{"formula": "a-InGaZnO4 obtained at a quenching rate of 270 K ps⁻¹", "case": "Zn atom (bonded to 4 O; 3.94 Å from the defect) at an O vacancy holding one H (charge -1; as H on metal; the missing O was bonded to 2 In and 2 Zn; nearest metals Zn at 1.9 Å, In at 2.0 Å, In at 2.5 Å, Zn at 2.8 Å and In at 3.5 Å)", "xc": "DFT (r2SCAN)", "remark": "such values missed their lab check; a learned potential made the glass; metals trap two of the electrons, and in HSE06 such forms are almost never as stable as charge +1; includes a lasting rearrangement of the glass", "zinc-67 quadrupolar coupling C_Q [MHz]": 23.7, "quadrupole asymmetry parameter η": 0.60}